DFT results

* amorphous HfO2 on monolayer MoS2, Hf atom (bonded to 5 O at 1.93 to 2.36 Å and 1 S at 2.94 Å; 2.1 Å from the defect's centre; 1.4 Å into the amorphous HfO2 from the interface) at an O dangling bond (backed by two Hf) (charge 0; spin moment 1 μB; 1.2 Å into the amorphous HfO2 from the interface) in a stack: HSE06 ΔSCF on HSE06+D3(BJ) geometries (remark: atoms' shifts narrowly missed their lab check; one small model of the interface; the mean of any spin-split line; the frozen core made Hf's shifts 21% too large in test molecules) Hf 4f CLS vs. mean BE inside defect-free a-HfO2 -0.20 eV
* HfO2 (monoclinic, (001) orientation) on SiO2 (amorphous), Hf atom (bonded to 6 O at 2.06 to 2.23 Å; 1.9 Å from the defect's centre; 1.5 Å into the monoclinic HfO2 from the interface) at an O vacancy (charge +1; spin moment 1 μB; 0.7 Å into the monoclinic HfO2 from the interface) in a stack: PBEsol ΔSCF on HSE06 geometries (remark: atoms' shifts narrowly missed their lab check; one small model of the interface; the mean of any spin-split line; the frozen core made Hf's shifts 21% too large in test molecules) ΔE_B(Hf 4f) relative to the average inside defect-free monoclinic HfO2 0.34 eV